DFT results

Au2Hg3 (P4132)
functional: r2SCAN
calculated density: 15.83 g/cm3
energy above the convex hull of competing phases: 119 meV atom⁻¹
E_coh: 1.55 eV per atom
density of states at the Fermi level: 0.33 per eV per atom
lab value: Au2Hg3 (gold amalgam, isometric): density 15.47 g/cm³

SrV4O9 (P4/n)
functional: r2SCAN+U
calculated density: 3.89 g/cm3
energy above the convex hull of competing phases: 17 meV atom⁻¹

ZnGa3Al2As6 (P-4m2)
functional: r2SCAN
calculated density: 4.74 g/cm3
energy above the convex hull of competing phases: 42 meV atom⁻¹
E_coh: 3.30 eV per atom
density of states at the Fermi level: 0.20 per eV per atom

Bi6Mo2O18Te (Pc, monoclinic)
functional: r2SCAN
calculated density: 8.38 g/cm3
energy above the convex hull of competing phases: 16 meV atom⁻¹
E_coh: 4.47 eV per atom

K3SbTe3 (P213)
functional: r2SCAN+rVV10
calculated density: 3.78 g/cm3
energy above the convex hull of competing phases: -56 meV atom⁻¹
E_coh: 2.80 eV per atom

Ca3NaNb4O12 (Pm, monoclinic)
functional: r2SCAN
calculated density: 4.85 g/cm3
energy above the convex hull of competing phases: 28 meV atom⁻¹
E_coh: 6.36 eV per atom
density of states at the Fermi level: 0.27 per eV per atom

Cu3Ge18O32 (Pm)
functional: r2SCAN
calculated density: 6.30 g/cm3
energy above the convex hull of competing phases: 46 meV atom⁻¹
E_coh: 4.85 eV per atom
density of states at the Fermi level: 0.04 per eV per atom

CrO4V (Cc, monoclinic)
functional: r2SCAN+U
calculated density: 4.61 g/cm3
energy above the convex hull of competing phases: 41 meV atom⁻¹

Au5Na3S4 (R-3m, rhombohedral)
functional: r2SCAN
calculated density: 7.12 g/cm3
energy above the convex hull of competing phases: 14 meV atom⁻¹
E_coh: 3.29 eV per atom

CrTaW (Imma, orthorhombic)
functional: PBEsol
calculated density: 15.14 g/cm3
energy above the convex hull of competing phases: 111 meV atom⁻¹
density of states at the Fermi level: 0.91 per eV per atom

fluorite-type Al2Pt
functional: r2SCAN
calculated density: 8.06 g/cm3
E_coh: 5.26 eV per atom
density of states at the Fermi level: 0.379 per eV per atom
lab value: density 7.963 g/cm³ (X-ray)

NaSe2Zr (R-3m, rhombohedral)
functional: r2SCAN
calculated density: 5.01 g/cm3
energy above the convex hull of competing phases: 14 meV atom⁻¹
E_coh: 4.49 eV per atom
density of states at the Fermi level: 0.43 per eV per atom